First-principles data

We ran optB88-vdW on rev-vdW-DF2 geometries on an ordered monolayer of the phosphonic acid C6H7O3P (R-PO(OH)2 → RPO3H* + H*, R = phenyl, H* on a surface anion) on bare rutile GeO2(110) (2.8 molecules per nm², 1 per cell) (remark: not checked against measurements; sensitive to the slab's thickness) and found that its reaction energy per molecule relative to the uncoated surface and gas-phase molecules (negative = favorable) is -3.48 eV.
When an ordered monolayer of the sulfonic acid C18H38O3S (R-SO3H → RSO3* + ½ H2, R = octadecyl) on bare Ir(111) substrate (5.24 × 10¹⁴ molecules/cm², 1 per cell) is calculated with rev-vdW-DF2 (remark: not checked against measurements; a thicker slab probably binds a little more strongly), the reaction energy per molecule relative to the uncoated surface and gas-phase molecules (negative = favorable) is -2.15 eV and the SAM formation energy per area vs the unfunctionalized surface and gas-phase precursor (favorable when negative) is -11.3 eV/nm².